{"compound": "ordered Nb0.5Ta0.5Mo2", "space_group": "Cmmm, orthorhombic", "method": "GGA-PBEsol", "electronic DOS in a window of about ±0.2 eV centered on the Fermi energy [states/eV per atom]": 0.444, "G_VRH [GPa]": 110.7, "aggregate Young's modulus Y (VRH) [GPa]": 289.9, "direction-averaged Drude plasma frequency [eV]": 7.107, "⟨ρλ⟩ (orientational average) [10⁻¹⁶ Ω m²]": 8.672, "Voigt-Reuss-Hill Poisson ratio ν_VRH": 0.309}
{"compound": "Zr2PtSi2", "space_group": "P4/mbm", "method": "HSE06", "electronic DOS in a window of about ±0.2 eV centered on the Fermi energy [states/eV per atom]": 0.356}
{"compound": "LaIr", "space_group": "Cmcm", "method": "r2SCAN+rVV10", "electronic DOS in a window of about ±0.2 eV centered on the Fermi energy [states/eV per atom]": 0.239, "average vF [10⁵ m/s]": 2.947}
{"compound": "cobalt monoaluminide (CoAl)", "space_group": "P6/mmm, hexagonal", "method": "HSE06", "electronic DOS in a window of about ±0.2 eV centered on the Fermi energy [states/eV per atom]": 0.275, "near-EF spin polarization [%]": -27.19, "maximum atom-resolved spin moment [μB]": 1.799}
{"compound": "HfAu2Al", "space_group": "Fm-3m, cubic", "method": "PBEsol+SOC", "electronic DOS in a window of about ±0.2 eV centered on the Fermi energy [states/eV per atom]": 0.308, "average vF [10⁵ m/s]": 7.875}
{"compound": "PtRh2", "space_group": "Cmcm", "method": "r²SCAN", "electronic DOS in a window of about ±0.2 eV centered on the Fermi energy [states/eV per atom]": 1.821, "direction-averaged Drude plasma frequency [eV]": 7.082, "⟨ρλ⟩ (orientational average) [10⁻¹⁶ Ω m²]": 4.147}
{"compound": "TaRuPt4", "space_group": "F-43m, cubic", "system": "on the lattice of TaRuNi4", "method": "GGA-PBEsol", "electronic DOS in a window of about ±0.2 eV centered on the Fermi energy [states/eV per atom]": 0.765}
{"compound": "TaZr2TiN2", "space_group": "Amm2, orthorhombic", "method": "MS0", "electronic DOS in a window of about ±0.2 eV centered on the Fermi energy [states/eV per atom]": 0.439}
{"compound": "CaZn2GaSi", "space_group": "I4mm, tetragonal", "method": "r2SCAN+SOC", "electronic DOS in a window of about ±0.2 eV centered on the Fermi energy [states/eV per atom]": 0.195}
{"compound": "TiCoPdGa", "space_group": "I-4m2", "system": "at 4 GPa", "method": "GGA-PBEsol", "electronic DOS in a window of about ±0.2 eV centered on the Fermi energy [states/eV per atom]": 0.440, "average vF [10⁵ m/s]": 1.976}
{"compound": "CaZnSi", "space_group": "C2/m, monoclinic", "system": "on the lattice of CaZnAl", "method": "r²SCAN", "electronic DOS in a window of about ±0.2 eV centered on the Fermi energy [states/eV per atom]": 0.258, "direction-averaged Drude plasma frequency [eV]": 2.747, "⟨ρλ⟩ (orientational average) [10⁻¹⁶ Ω m²]": 35.71}
{"compound": "YSc2N", "space_group": "R-3m, rhombohedral", "method": "r²SCAN", "electronic DOS in a window of about ±0.2 eV centered on the Fermi energy [states/eV per atom]": 1.145, "average vF [10⁵ m/s]": 1.943, "direction-averaged Drude plasma frequency [eV]": 2.727, "basal-plane Drude plasma energy ħω_p [eV]": 2.798, "unscreened plasma frequency along c [eV]": 2.579, "⟨ρλ⟩ (orientational average) [10⁻¹⁶ Ω m²]": 15.24}
{"compound": "Ga5As2Sb3", "space_group": "R-3m", "method": "LDA", "electronic DOS in a window of about ±0.2 eV centered on the Fermi energy [states/eV per atom]": 0.472}
{"compound": "Ge2SiC", "space_group": "Pmm2, orthorhombic", "method": "r²SCAN", "electronic DOS in a window of about ±0.2 eV centered on the Fermi energy [states/eV per atom]": 0.204, "average vF [10⁵ m/s]": 9.515, "direction-averaged Drude plasma frequency [eV]": 5.835, "⟨ρλ⟩ (orientational average) [10⁻¹⁶ Ω m²]": 15.17}
{"compound": "MoRhAl", "space_group": "I4mm", "method": "r²SCAN", "electronic DOS in a window of about ±0.2 eV centered on the Fermi energy [states/eV per atom]": 0.575, "average vF [10⁵ m/s]": 3.056, "direction-averaged Drude plasma frequency [eV]": 3.639, "basal-plane Drude plasma energy ħω_p [eV]": 4.051, "unscreened plasma frequency along c [eV]": 2.627, "⟨ρλ⟩ (orientational average) [10⁻¹⁶ Ω m²]": 15.87}
{"compound": "CuO", "space_group": "P42/mmc", "system": "on the lattice of AgO", "method": "GGA-PBEsol", "electronic DOS in a window of about ±0.2 eV centered on the Fermi energy [states/eV per atom]": 0.616, "average vF [10⁵ m/s]": 2.780}